{"formula": "a-Si3N4 surface bearing 4.3 NH2 groups and 4.3 NH groups per nm²", "case": "reaction [C2H3O2]* + Hf(OtBu)4 → OtBu* + [C2H3O2]Hf(OtBu)3 (Hf(OtBu)4 = tetrakis(tert-butoxo)hafnium) at a full inhibitor layer of acetic acid (bound by AcOH + NH2* → C2H3O2* + NH3; 4.3 per nm²), at a gas pressure of 10 Pa, in a 1.16 nm² simulation cell", "xc": "transition-state theory on r2SCAN+rVV10", "remark": "not checked against measurements; a higher saddle may lie on the way; crowded by its periodic images; from a constrained structure, not a true saddle; its edge-sharing tetrahedra may be unusually reactive; one patch of a glass that a learned potential made; the slab has a lower form; with estimated vibrations", "log10 of the net rate per site in s⁻¹, ignoring competing reactions (150 °C)": -28.1, "log10 of the net rate per site in s⁻¹, ignoring competing reactions (250 °C)": -24.1, "log10 of the net rate per site in s⁻¹, ignoring competing reactions (350 °C)": -21.3}
{"formula": "4H-SiC", "case": "substitutional barium on the silicon site, polytype 4H, cubic (k) Si site, charge state -2, direction-averaged, carrier scattering of phonons omitted", "xc": "r2SCAN + T-matrix and Boltzmann transport", "remark": "this method missed its lab check on dopants that give free carriers; the defect's scattering is probably a little low; rough, as it's largely extrapolated to long waves", "lattice thermal conductivity at 300 K (1e21 defects/cm³) [W/(m K)]": 36.8}
{"formula": "β-ZrF4(-111) slab", "case": "ligand transfer F* + SiHCl(CH3)2 → Cl* + SiHF(CH3)2, which hands Cl to a top Zr atom (originally bonded to 6 F), surface unit cell of 1.80 nm²", "xc": "transition-state theory on r2SCAN+rVV10", "remark": "this method missed its lab check on barriers; the barrier may be largely the molecule's release from another site", "log10 of the rate of crossing the barrier in s⁻¹ (from the gas at 1 Torr, per free site, 150 °C)": -4.2, "log10 of the rate of crossing the barrier in s⁻¹ (from the gas at 1 Torr, per free site, 250 °C)": -3.3, "log10 of the rate of crossing the barrier in s⁻¹ (from the gas at 1 Torr, per free site, 350 °C)": -2.7, "log10 of the rate constant of crossing the barrier in s⁻¹ (from the adsorbed state, 150 °C)": 0.8, "log10 of the rate constant of crossing the barrier in s⁻¹ (from the adsorbed state, 250 °C)": 3.0, "log10 of the rate constant of crossing the barrier in s⁻¹ (from the adsorbed state, 350 °C)": 4.4}
{"formula": "TiN(100) (clean surface)", "case": "Cl atom (bonded to Si, and to Ti of the surface; Cl-Si 2.24 Å, Cl-surface Ti 2.62 Å; one of 2 alike) of intact adsorbed Si2Cl6, θ = 0.86 nm⁻²", "xc": "r2SCAN ΔSCF on r2SCAN+rVV10 geometries", "remark": "its lab check passed, but had no case like this; partly dissociated, with a bond stretched by over 18%", "core-level Cl 2p3/2 binding energy (from the Fermi level, calibrated to one measured line) [eV]": 199.43}